First-principles data

According to SevenNet-l3i5+D3(BJ) (machine-learned potential), GeSbTe3 (R-3) has a formation energy from the elements of -0.1 eV per atom.
According to rVV10, BaSn2I6 (R-3m) has a formation energy from the elements of -1.3 eV per atom.
According to r²SCAN+D3(BJ), Mg2Cd3SSe4 (R3m) (remark: doubtful: it includes the strain energy of another functional's geometry) has a formation energy from the elements of -1.1 eV per atom.
At the r²SCAN level, Fr3CsPt2H4 (Amm2) shows a formation energy from the elements of -0.4 eV per atom.
At the DFT-LDA level, CsRbNa4Cu2S4 (Cmmm) shows a formation energy from the elements of -1.0 eV per atom.
At the r²SCAN level, Nb3Pd (Pm-3n) shows a formation energy from the elements of -0.2 eV per atom.
According to PET-OMAD-S (machine-learned potential), Y3Tl3ZrTe8 (R-3m) has a formation energy from the elements of -1.0 eV per atom.
According to PET-MAD-S 1.6 (machine-learned potential), LiInF4 (Cmmm) has a formation energy from the elements of -2.9 eV per atom.
At the r²SCAN level, MgCuNiAl (F-43m) shows a formation energy from the elements of -0.3 eV per atom.
At the DFT-LDA level, LaCo (R-3m) (remark: doubtful: it includes the strain energy of another functional's geometry) shows a formation energy from the elements of 0.0 eV per atom.
According to r²SCAN, BaSrAl3GaO8 (P3) has a formation energy from the elements of -3.1 eV per atom.
According to GGA-PBEsol, Hf3ZrIn2C2 (P3m1) has a formation energy from the elements of -0.8 eV per atom.